Relaxed structures from a DFT study of Pd at the coincidence interface of Cu(111) with two sheets of graphene

They can include metastable forms and reference structures, such as a clean host or a free molecule. Learned potentials proposed many of the starting structures, and made any amorphous part.

A slab (C52Cu84Pd), relaxed in r2SCAN+rVV10 with the first 38 atoms held:
137
Lattice="7.5521 4.3602 0 -7.5521 4.3602 0 0 0 31.86" pbc="T T F"
C -0.976 0.972 9.832
C 1.734 1.643 9.83
C 3.09 1.979 9.83
C -0.589 2.314 9.825
C 0.766 2.649 9.824
C -2.912 2.985 9.829
C -1.557 3.321 9.824
C 3.477 3.32 9.829
C -5.236 3.655 9.83
C 4.833 3.656 9.832
C -3.881 3.991 9.83
C 1.154 3.991 9.818
C 2.509 4.326 9.824
C -6.204 4.662 9.83
C -1.17 4.662 9.818
C 0.186 4.997 9.815
C 5.22 4.997 9.832
C -3.493 5.333 9.83
C -2.138 5.668 9.824
C 2.897 5.668 9.825
C 4.252 6.003 9.832
C 0.573 6.339 9.818
C 1.929 6.674 9.824
C -1.75 7.01 9.825
C -0.395 7.345 9.824
C -0.008 8.686 9.829
Cu -1.072 1.363 13.087
Cu 1.446 1.365 13.088
Cu -4.851 3.544 13.088
Cu -2.331 3.541 13.09
Cu 0.188 3.544 13.093
Cu 2.705 3.545 13.09
Cu 5.219 3.543 13.087
Cu -3.59 5.722 13.088
Cu -1.074 5.722 13.093
Cu 1.443 5.726 13.093
Cu 3.962 5.725 13.087
Cu 0.183 7.905 13.09
Pd 5.75 4.572 4.283
C 6.225 4.06 6.337
C 5.243 5.08 6.337
C 0.034 0.044 6.424
C -1.912 2.066 6.421
C 3.881 4.736 6.422
C -1.724 7.073 6.42
C 0.412 1.385 6.488
C 1.765 1.719 6.523
C -0.557 2.392 6.483
C -4.239 2.725 6.471
C -2.884 3.064 6.465
C 2.151 3.061 6.522
C 3.503 3.395 6.486
C -5.204 3.731 6.491
C -0.172 3.731 6.507
C 1.183 4.067 6.511
C -2.496 4.404 6.492
C -1.141 4.736 6.491
C -4.82 5.072 6.513
C -3.465 5.409 6.509
C 1.567 5.409 6.489
C 2.922 5.745 6.462
C -0.753 6.075 6.463
C 0.602 6.414 6.469
C -3.079 6.747 6.482
C 0.993 7.755 6.463
Cu 0.185 0.637 15.126
Cu -3.592 2.816 15.125
Cu -1.074 2.816 15.127
Cu 1.445 2.817 15.127
Cu 3.962 2.816 15.126
Cu -4.85 4.997 15.126
Cu -2.333 4.996 15.127
Cu 0.185 4.997 15.129
Cu 2.703 4.997 15.126
Cu 5.22 4.997 15.124
Cu -1.074 7.177 15.127
Cu 1.443 7.178 15.127
Cu -2.328 2.093 17.176
Cu 0.19 2.093 17.177
Cu 2.708 2.093 17.177
Cu -6.104 4.274 17.177
Cu -3.587 4.273 17.177
Cu -1.069 4.273 17.178
Cu 1.449 4.273 17.178
Cu 3.966 4.273 17.176
Cu 6.483 4.274 17.176
Cu -2.327 6.453 17.177
Cu 0.19 6.454 17.178
Cu 2.707 6.453 17.177
Cu -1.07 1.366 19.233
Cu 1.448 1.366 19.234
Cu -4.846 3.546 19.234
Cu -2.328 3.546 19.234
Cu 0.189 3.546 19.234
Cu 2.707 3.546 19.234
Cu 5.224 3.546 19.233
Cu -3.587 5.726 19.234
Cu -1.07 5.726 19.234
Cu 1.448 5.726 19.234
Cu 3.965 5.726 19.233
Cu 0.189 7.906 19.234
Cu 0.189 0.639 21.291
Cu -3.587 2.819 21.291
Cu -1.07 2.819 21.291
Cu 1.448 2.819 21.291
Cu 3.965 2.819 21.291
Cu -4.846 4.999 21.291
Cu -2.328 4.999 21.291
Cu 0.189 4.999 21.291
Cu 2.706 4.999 21.291
Cu 5.224 4.999 21.291
Cu -1.07 7.179 21.291
Cu 1.448 7.179 21.291
Cu -2.323 2.095 23.342
Cu 0.194 2.095 23.342
Cu 2.711 2.095 23.342
Cu -6.1 4.275 23.342
Cu -3.582 4.275 23.342
Cu -1.065 4.275 23.342
Cu 1.453 4.275 23.342
Cu 3.97 4.275 23.342
Cu 6.487 4.275 23.342
Cu -2.323 6.455 23.342
Cu 0.194 6.455 23.342
Cu 2.711 6.455 23.342
Cu -1.066 1.368 25.381
Cu 1.452 1.368 25.381
Cu -4.842 3.548 25.381
Cu -2.324 3.548 25.381
Cu 0.193 3.548 25.381
Cu 2.71 3.548 25.381
Cu 5.228 3.548 25.381
Cu -3.583 5.728 25.381
Cu -1.066 5.728 25.381
Cu 1.452 5.728 25.381
Cu 3.969 5.728 25.381
Cu 0.193 7.908 25.381
